{"compound": "CaMnF6", "space_group": "C2/m", "method": "r²SCAN+U", "electron density of states mass [m_e]": 12, "effective density of conduction states at 300 K [per cm³]": 1.1e+21, "distance to the next conduction band of its spin [eV]": 0.00, "hole mass [m_e]": 10, "hole density of states mass [m_e]": 9.5, "effective density of valence states at 300 K [per cm³]": 7.3e+20}
{"compound": "Ca4 N5 Re1", "space_group": "I4", "method": "r²SCAN", "electron density of states mass [m_e]": 10, "effective density of conduction states at 300 K [per cm³]": 8.3e+20, "distance to the next conduction band [eV]": 0.59, "hole mass [m_e]": 4.5, "hole density of states mass [m_e]": 9.0, "effective density of valence states at 300 K [per cm³]": 6.8e+20}
{"compound": "Bi1 Co1 O6 Ru1 Sr1", "space_group": "Pc", "method": "r²SCAN+U", "electron density of states mass [m_e]": 4.0, "effective density of conduction states at 300 K [per cm³]": 2e+20, "distance to the next conduction band of its spin [eV]": 0.08, "hole mass [m_e]": 6.0, "hole density of states mass [m_e]": 7.7, "effective density of valence states at 300 K [per cm³]": 5.3e+20}
{"compound": "Ag1 Cl6 Co2 K1", "space_group": "C2/c", "method": "r²SCAN+U+rVV10", "electron density of states mass [m_e]": 14, "effective density of conduction states at 300 K [per cm³]": 1.3e+21, "distance to the next conduction band of its spin [eV]": 0.00, "hole mass [m_e]": 6.5, "hole density of states mass [m_e]": 6.8, "effective density of valence states at 300 K [per cm³]": 4.5e+20}
{"compound": "elpasolite K2NaFeF6", "method": "r²SCAN+U", "electron density of states mass [m_e]": 29, "effective density of conduction states at 300 K [per cm³]": 3.8e+21, "distance to the next conduction band of its spin [eV]": 0.00, "hole mass [m_e]": 10, "hole density of states mass [m_e]": 11, "effective density of valence states at 300 K [per cm³]": 8.8e+20}
{"compound": "Rb2AgPa2Se6", "space_group": "C2/m", "method": "r²SCAN+rVV10", "electron density of states mass [m_e]": 10, "effective density of conduction states at 300 K [per cm³]": 8.4e+20, "distance to the next conduction band of its spin [eV]": 0.00, "distance to the conduction bottom of the other spin [eV]": 0.27, "hole density of states mass [m_e]": 12, "effective density of valence states at 300 K [per cm³]": 1.1e+21}
{"compound": "Sb2CNH3F14", "space_group": "P21/m", "method": "r²SCAN+rVV10", "electron density of states mass [m_e]": 1.1, "effective density of conduction states at 300 K [per cm³]": 2.8e+19, "distance to the next conduction band [eV]": 0.57, "hole mass [m_e]": 37, "hole density of states mass [m_e]": 18, "effective density of valence states at 300 K [per cm³]": 1.9e+21}
{"compound": "Cl4 Na3 Tl1", "space_group": "Pmmm", "method": "r²SCAN+rVV10", "electron density of states mass [m_e]": 0.64, "effective density of conduction states at 300 K [per cm³]": 1.3e+19, "distance to the next conduction band [eV]": 1.08, "hole mass [m_e]": 0.65, "hole density of states mass [m_e]": 1.8, "effective density of valence states at 300 K [per cm³]": 6.1e+19}
{"compound": "Co2 La3 O9", "space_group": "Cc", "method": "r²SCAN+U", "electron density of states mass [m_e]": 22, "effective density of conduction states at 300 K [per cm³]": 2.6e+21, "distance to the next conduction band of its spin [eV]": 0.00, "hole mass [m_e]": 23, "hole density of states mass [m_e]": 11, "effective density of valence states at 300 K [per cm³]": 9.1e+20}
{"compound": "KSc3Cr2O8(OH)6", "space_group": "R-3m", "method": "r²SCAN", "electron density of states mass [m_e]": 20, "effective density of conduction states at 300 K [per cm³]": 2.2e+21, "distance to the next conduction band [eV]": 0.00, "hole mass [m_e]": 2.6, "hole density of states mass [m_e]": 6.9, "effective density of valence states at 300 K [per cm³]": 4.6e+20}
{"compound": "O7 Pa1 Rb1 V2", "space_group": "P4/mmm", "method": "r²SCAN", "electron density of states mass [m_e]": 8.3, "effective density of conduction states at 300 K [per cm³]": 6e+20, "distance to the next conduction band of its spin [eV]": 0.00, "hole mass [m_e]": 7.9, "hole density of states mass [m_e]": 18, "effective density of valence states at 300 K [per cm³]": 1.9e+21}
{"compound": "In1 Mg2 O6 W1", "space_group": "P1", "method": "r²SCAN+U", "electron density of states mass [m_e]": 0.78, "effective density of conduction states at 300 K [per cm³]": 1.7e+19, "distance to the next conduction band of its spin [eV]": 0.78, "distance to the conduction bottom of the other spin [eV]": 0.43, "hole mass [m_e]": 10, "hole density of states mass [m_e]": 12}
{"compound": "Ba4NpZr3O12", "space_group": "Im-3m", "method": "r²SCAN", "electron density of states mass [m_e]": 8.7, "effective density of conduction states at 300 K [per cm³]": 6.4e+20, "distance to the next conduction band of its spin [eV]": 0.00, "hole mass [m_e]": 35, "hole density of states mass [m_e]": 15, "effective density of valence states at 300 K [per cm³]": 1.5e+21}
{"compound": "Br6 Sr1 U1", "space_group": "C2/c", "method": "r²SCAN+rVV10", "electron density of states mass [m_e]": 16, "effective density of conduction states at 300 K [per cm³]": 1.6e+21, "distance to the next conduction band of its spin [eV]": 0.00, "distance to the conduction bottom of the other spin [eV]": 0.95, "hole density of states mass [m_e]": 18, "effective density of valence states at 300 K [per cm³]": 1.9e+21}
{"compound": "Ac1 As2 Cs3 O6", "space_group": "P-3m1", "method": "r²SCAN", "electron density of states mass [m_e]": 4.1, "effective density of conduction states at 300 K [per cm³]": 2.1e+20, "distance to the next conduction band [eV]": 0.00, "hole mass [m_e]": 1.6, "hole density of states mass [m_e]": 3.5, "effective density of valence states at 300 K [per cm³]": 1.7e+20}
{"compound": "Li1 O1 Tl1", "space_group": "R-3m", "method": "r²SCAN+rVV10", "electron density of states mass [m_e]": 3.4, "effective density of conduction states at 300 K [per cm³]": 1.6e+20, "distance to the next conduction band [eV]": 0.16, "hole mass [m_e]": 1.1, "hole density of states mass [m_e]": 5.0, "effective density of valence states at 300 K [per cm³]": 2.8e+20}